Computed values

Formula; Space group; Case; Functional; Remark; Result
the gas-phase reaction Al(CH3CH(CH2)CH3)2Br → Al(CH3CH(CH2)CH3)2 + Br; -; -; ωB97M-V//PBE0-D3(BJ); not checked against measurements; ΔH_r(T = 298 K) 448.3 kJ/mol
amorphous multicomponent oxide with In, Ga and Zn cations in a mole ratio of 5:1:6; -; "O atom (bonded to 2 In and 2 Zn; 3.01 Å from the defect) at an O vacancy holding one H (charge -1; as H on metal; the missing O was bonded to 1 In and 3 Zn; nearest metals Zn at 1.6 Å, Zn at 1.8 Å, In at 2.0 Å, Zn at 2.2 Å and Zn at 3.1 Å)"; LAK on r2SCAN geometries; "such values missed their lab check; a learned potential made the glass; it may ionize in a larger cell; metals trap two of the electrons, and in HSE06 such forms are almost never as stable as charge +1"; electric quadrupole coupling constant C_Q of the O-17 nucleus 1.93 MHz
rutile TiO2; -; (110) film strained 50% of the way to the lattice of RhO2, space group Cmm2, the ideal rutile cell's axes a ≤ b, single domain at 0 K and fixed strain; LDA; "the same calculation in r2SCAN+rVV10 missed its lab check; functionals disagree on how polar it is; the cell is polar, so this may be a frozen ferroelectric's response; its symmetry isn't settled; undoped rutile TiO2 comes out much too soft"; "static relative permittivity ε_r (lowest principal value) 205; intermediate principal static dielectric constant 456; highest principal value of the static permittivity tensor 6940"
technetium–ruthenium neutral-atom pair in isolation; -; lowest-energy electronic solution found, classical scattering integral over the repulsive part of the pair potential, Tc impact on Ru at rest, energy as E_lab; scalar-relativistic r2SCAN; not checked against measurements; "nuclear stopping cross-section S_n(E) at E = 197 eV 431 eV Å²; nuclear stopping cross-section S_n(E) at E = 591 eV 880 eV Å²; nuclear stopping cross-section S_n(E) at E = 1969 eV 1750 eV Å²; nuclear stopping cross-section S_n(E) at E = 5906 eV 2820 eV Å²"
mixed OH- and H-terminated Si(100)-(2×1), one of each on every dimer, OH all on one side of the dimer row; -; "reaction O-H* + O-Hf(NEtMe)3* → (O)2Hf(NEtMe)2* + HNEtMe (later ligand exchange; following O-H* + Hf(NEtMe)4 → O-Hf(NEtMe)3* + HNEtMe; the grafted Hf is bonded to one O of the surface), surface supercell of 1.18 nm²"; ωB97M-V//r2SCAN+rVV10; "not checked against measurements; may be largely strain"; "E_rxn to fully separated products -0.02 eV; E_rxn, adsorbed final state, no desorption -1.04 eV; desorption energy of the gaseous product 1.03 eV"
solid Ti2(C4H10Se2)Cl8 (C4H10Se2 has SMILES CC[Se][Se]CC); -; crystalline molecular solid of P3121 symmetry, 3 formula units per primitive unit cell; rev-vdW-DF2; "this method missed its lab check on differences between like compounds; this functional's sublimation energies depend on the pseudopotentials"; "sublimation energy at 0 K without ZPE 143.1 kJ/mol; ΔH_subl at T = 298 K 138.9 kJ/mol; E(unrelaxed isolated molecule) − E(crystal per molecule) 150.3 kJ/mol; ΔE_relax (isolated molecule, crystal geometry → optimized geometry) -7.2 kJ/mol"
cubic ruthenium aluminide; No. 221; isolated 1.04 nm thick (100) slab, 7-atomic-layer slab, Al termination on both surfaces, ordered F overlayer adsorbed on the upper one at a coverage of 5.6 atoms/nm²; PBEsol on rescaled r2SCAN geometries; not checked against measurements; adsorption energy per F atom relative to ½ F2 (negative = bound, no ZPE) -4.46 eV
polar Pca2₁ ZrO2 containing Ca on 3.12% of cation sites together with compensating O-site vacancies on 1.56% of O sites; -; (111) growth plane, -3% biaxial strain, disorder represented by a single quasi-random Zr31CaO63 supercell; r2SCAN+rVV10; -; "volume/cation 32.96 Å^3; mean polar shift of the anions from ideal fluorite positions 0.289 Å; mean in-plane stress (tensile positive) -12.1 GPa"
wurtzite GaN containing 8.33 at.% yttrium relative to total cations; -; (0001) growth plane, +3% biaxial strain, disorder represented by a single quasi-random Ga44Y4N48 supercell; r2SCAN+rVV10; -; "mean Bader charge on Ga atoms 1.64 e; mean Bader charge on Y atoms 2.02 e; mean Bader charge on N atoms -1.67 e"
dissociation of adsorbed CH3CHCH into adsorbed CH3CCH and H on Ni(111); -; -; r2SCAN+rVV10//rev-vdW-DF2; the same calculation in rev-vdW-DF2 missed its lab check; reaction barrier measured from the adsorbed reactant 0.30 eV
sulfur–calcium neutral-atom pair in isolation; -; lowest state found, head-on (180° c.m. scattering), c.m. energies; scalar-relativistic r2SCAN; not checked against measurements; "distance of closest approach at 1 eV 1.723 Å; distance of closest approach at 3 eV 1.652 Å; distance of closest approach at 10 eV 1.484 Å; distance of closest approach at 30 eV 1.227 Å; distance of closest approach at 100 eV 0.952 Å; distance of closest approach at 300 eV 0.700 Å"
reaction Ni(tmeda)Cl2* → Ni(tmeda)Cl* + Cl* on Al/Ni-terminated NiAl(110); -; tmeda: tetramethylethylenediamine; r2SCAN+rVV10//rev-vdW-DF2; "this method puts whole depositions too far uphill; may be bound too weakly, as this method favours another spin"; reaction energy at infinite separation of the adsorbed species -0.70 eV
SiFI(a) → SiF(a) + I(a) on the Si-terminated (110) face of Mo3Si; -; -; optB88-vdW//rev-vdW-DF2; not checked against measurements; reaction energy at infinite separation of the adsorbed species -0.03 eV
F dopant at the O site of amorphous Ga-Zn-O with cation ratio Ga:Zn = 1:2; -; O site with Ga–O = 1.89 Å and Zn–O = 1.96, 2.01, 2.02 Å before defect formation, E_F = E_CBM, chemical potentials from ½F2 and ½O2; HISS; "a learned potential made the glass; not checked against measurements; one site in one model"; formation energy of the defect in the +1 charge state -0.31 eV
orthorhombic nickel monosilicide; No. 62; isostructural with MnP, axes chosen so that b < a < c, pulled parallel to [011], only the axial stress nonzero; RPBE; not well converged with the k-mesh, so an early peak may not be real; "true stress in tension at 1% strain 2.01 GPa; true stress in tension at 2.5% strain 4.73 GPa; true stress in tension at 5% strain 7.78 GPa; true stress in tension at 6.2% strain 8.39 GPa; true stress in tension at 7.5% strain 8.55 GPa; true stress in tension at 10% strain 8.33 GPa"
gaseous CuHF; -; name: fluorohydridocopper; B2GP-PLYP-D3(BJ)//ωB97X-D3(BJ); not checked against measurements; "vertical ionization energy 11.77 eV; adiabatic IE with rearrangement upon ionization 6.61 eV; vertical EA 3.54 eV; adiabatic electron affinity 3.56 eV; VDE (anion) 3.68 eV"
Si-doped wurtzite AlN with Si on 6.25% of cation sites and charge-compensating vacancies on 2.08% of cation sites; -; σ = 0, monodomain, single SQS configuration, Al44Si3N48; LDA; not checked against measurements; "stiffness coefficient C11 384 GPa; stiffness coefficient C12 138 GPa; stiffness coefficient C13 108 GPa; stiffness coefficient C33 359 GPa; stiffness coefficient C44 112 GPa"
SiClF2_ad → SiF2_ad + Cl_ad on IrSi (011) (Si-terminated, axes b < a < c); -; -; RPBE//rev-vdW-DF2; -; reaction barrier measured from the adsorbed reactant 0.09 eV
gas-phase reaction SnMe3(nBu) → SnHMe3 + C4H8; -; C4H8: 1-butene; r2SCAN-D4//PBE0-D3(BJ); not checked against measurements; 298 K reaction enthalpy 99.4 kJ/mol
solid ZrF4; C2/c; etch reaction ZrF4(s) + NH3(g) → ZrF4(NH3)(g); RPBE//r2SCAN+rVV10; only r2SCAN+rVV10 has a lab check's verdict; overall reaction energy per atom removed -0.31 eV
a free-standing (110) film of 6 cation layers cut from tetragonal (P42/nmc) ZrO2; -; indexed on a 3.6 × 3.6 × 5.2 Å cell, with 1 HF taken up on each face per 26 Å² cell; r2SCAN+rVV10; "not checked against measurements; it may have no barrier to the lower form; only metastable"; "mean cation–F bond length for 2-coordinate F at the surface 2.13 Å; mean net Bader charge of surface F coordinated to 2 metal atoms -0.76 e; mean cation–O bond length for 2-coordinate O at the surface 2.00 Å; mean net Bader charge of surface O coordinated to 2 metal atoms -1.22 e; mean cation–O bond length for 3-coordinate O at the surface 2.18 Å; mean net Bader charge of surface O coordinated to 3 metal atoms -1.36 e"
rhombohedral InGaZnO4 (R3m) with Hf substituting for 11.1% of the Ga (1.4×10²¹ dopants per cm³); -; layered Ga/Zn ordering, periodically repeated neutral impurities, r2SCAN lattice of the pure host crystal, spin-orbit coupling not included; LAK on r2SCAN geometries; not checked against measurements; root-mean-square matrix element for electron scattering by dopants, multiplied by the cell volume, at wavevector transfer 0.73 Å⁻¹ and 1.51 eV from the band edge 40 eV Å³
thiophene adsorbed on hydroxylated monoclinic HfO2(-111), with 2.3 terminal OH and 2.3 bridging OH per nm²; -; adsorbed as the whole molecule, 0.76 per square nanometre; ωB97M-V//r2SCAN+rVV10; not checked against measurements; adsorption energy, defined as E(adsorbate/surface) − E(surface) − E(free adsorbate) -0.91 eV
bare Ru(0001); -; "reaction Ru(dmbd)(CO)3 → Ru(dmbd)(CO)2* + CO* (Ru(dmbd)(CO)3 = tricarbonyl(2,3-dimethylbutadiene)ruthenium) at a full inhibitor layer of bis(dimethylamino)dimethylsilane (bound by SiMe2(NMe2)2 → SiC6H17N2* + ½ H2; 1.9 per nm²), less one molecule per cell,, 1.57 nm² cell, gas at 10 Pa"; transition-state theory on optB88-vdW//r2SCAN+rVV10; "not checked against measurements; with estimated vibrations"; "Arrhenius activation energy E_a with the adsorbed state as initial state, T = 250 °C 0.23 eV; base-10 logarithm of the unimolecular rate constant from the adsorbed state in s⁻¹ at 250 °C 10.9; log10 of the reverse rate constant in s⁻¹ at 250 °C 9.9; log10 of the forward turnover frequency in s⁻¹ at 250 °C, neglecting the reverse reaction 4.1"